First-principles data

* ZrO(C<sub>4</sub>O<sub>4</sub>) [#83]: r2SCAN meta-GGA high-frequency dielectric constant ε<sub>∞</sub> 3.53
* scandium oxyiodide [#166]: r2SCAN meta-GGA electron DOS mass 4.22 mₑ, m*<sub>e</sub> along the lightest axis 1.05 mₑ, heaviest principal electron mass 32.68 mₑ, energy separation to the next conduction band at the CBM 1.02 eV, valence-band DOS effective mass 1.69 mₑ, hole effective mass in the lightest direction 0.47 mₑ
* ScFeB4 [Cmmm]: r2SCAN meta-GGA ΔH<sub>f</sub> -0.63 eV/atom
* PrMgAu<sub>2</sub> [#194]: GGA-PBEsol full-QHA α<sub>V</sub>/3 at 300 K (PBEsol) 15.9 ×10⁻⁶ K⁻¹, magnitude ratio of negative to positive mode contributions to the CTE at 300 K (PBEsol) 0.0 %, mismatch between the PBEsol mean linear thermal expansion coefficient at 300 K and 21 × 10⁻⁶ K⁻¹ 6.5 ×10⁻⁶ K⁻¹
* YAgPo<sub>2</sub> [#156]: HSE06 hybrid DFT volume per atom 34.8 Å^3/atom
* MgNi<sub>2</sub>Be<sub>2</sub> [#139]: r2SCAN meta-GGA ΔH<sub>f</sub> -0.12 eV/atom
* ordered Na<sub>0.25</sub>Li<sub>0.75</sub>F [#139]: r2SCAN+U ρ 2.70 g cm⁻³
* Sc<sub>2</sub>Os [#139]: isotropic Eliashberg theory in PBEsol T<sub>c</sub> (isotropic Migdal–Eliashberg) 0.0 K
* Ga<sub>3</sub>PTe<sub>3</sub> [#20]: HSE06 with spin-orbit coupling bandgap calculated using HSE06 with SOC 1.05 eV, HSE06 spin splitting at the valence band maximum 11 meV, Rashba parameter at the valence band maximum (HSE06) 0.30 eV Å, single-axis spin fraction at the valence band edge in HSE06 96 %, overall uniaxial spin fraction at the valence band maximum in HSE06 88 %, CB-edge spin splitting Δ<sub>c</sub> from HSE06 46 meV
* dysprosium metaborate [#5]: r2SCAN meta-GGA (remark: without LO-TO splitting) top zone-centre optical mode 1493 cm⁻¹
* LiGaGe<sub>2</sub>O<sub>6</sub> [#146]: a calculation of effective masses (r2SCAN on HSE06's structure, without spin-orbit coupling) ⟨m<sub>h</sub>*⟩ 3.09 mₑ, electron DOS mass 0.32 mₑ, m*<sub>e</sub> along the lightest axis 0.32 mₑ, heaviest principal electron mass 0.33 mₑ, energy separation to the next conduction band at the CBM 3.68 eV, valence-band DOS effective mass 10.19 mₑ
* Cs3CaF5 [Immm]: r2SCAN meta-GGA total magnetic moment per atom 0.00 μ_B/atom
* Ca2IrH6 [Fm-3m]: HSE06 hybrid DFT ΔH<sub>f</sub> -0.65 eV/atom
* Zn4KAsP2 [R-3m]: GGA-PBEsol theoretical smallest valence-to-conduction band separation at the same k-point 0.47 eV
* Li<sub>2</sub>CuVO<sub>4</sub> [#121]: r2SCAN+rVV10 ΔH<sub>f</sub> -2.17 eV/atom
* Sr<sub>3</sub>PbO<sub>4</sub> [#221]: r2SCAN+rVV10 volume per atom 17.1 Å^3/atom